First-principles data

| Formula | Symmetry | Case | Theory | Remark | Result |
|---|---|---|---|---|---|
| WSe2 | - | primary knock-on selenium atom, 2H, PKA with 3 W neighbours, 150 atoms, T = 0 K, r2SCAN+rVV10 lattice, direction [-0.18 -0.82 1 0.12], 50° from the closest bond vector, passing 0.8 Å from the W atom 4.1 Å ahead | r2SCAN molecular dynamics | not checked against measurements | stored energy of the relaxed damage for a recoil energy of 51.4 eV 6.88 eV |
| cubic GaP | #216 | primary knock-on gallium atom, PKA bonded to 4 P, 144-atom supercell, T = 0 K, recoil about 3° off [-1-1-1] and 68° from the direction to a bonded neighbor, impact parameter 2.1 Å with the P atom 4.0 Å ahead | r2SCAN molecular dynamics | not checked against measurements | stored energy of the relaxed damage for a recoil energy of 9.95 eV 6.43 eV |
| cubic InP | #216 | primary knock-on phosphorus atom, 144-atom simulation box at 0 K, individual trajectory at recoil energy 15.7 eV, 4 bonded In neighbours, impulse along [-0.08 -1 -0.75] at 33° to the direction towards one of them, P atom 4.1 Å forward along the recoil axis and 0.7 Å off it | DFT-r2SCAN | not checked against measurements | excess energy of the relaxed damaged cell over the undamaged cell 3.79 eV |
| cubic BN | #216 | primary knock-on boron atom, 184-atom simulation box at 0 K, individual trajectory at recoil energy 117 eV, 4 bonded N neighbours, impulse along [0.27 -0.77 1] at 48° to the direction towards one of them, B atom 2.5 Å forward along the recoil axis and 0.6 Å off it | RPBE on r2SCAN geometries | not checked against measurements | excess energy of the relaxed damaged cell over the undamaged cell 15.47 eV |